Computed values

| crystal | symmetry | method | theoretical functional's gap in the half-Heusler form [eV] |
|---|---|---|---|
| sodium strontium phosphide (NaSrP) | Pnma | the relaxation of a second structure type (r²SCAN) | 2.06 |